First-principles data

- C15 ZrV2 (Fd-3m), Hf substituting for Zr, 25% Hf: GGA-PBE density of states within about 0.4 eV of the Fermi level 1.710 states/eV per atom
- PdNiSi4 (R-3m), neutral C interstitial (C(i)), 24-atom simulation cell: r²SCAN density of states within about 0.4 eV of the Fermi level 0.260 states/eV per atom
- Ta3Mo3N4 (P4mm), O replacing N (O(N)) (site 4 of 4), with 25% oxygen: GGA-PBEsol density of states within about 0.4 eV of the Fermi level 0.332 states/eV per atom
- Cd2SbAuTe5 (P3m1), neutral Te on the Sb site (Te(Sb)), 36-atom simulation cell: PBE+D3(BJ) density of states within about 0.4 eV of the Fermi level 0.437 states/eV per atom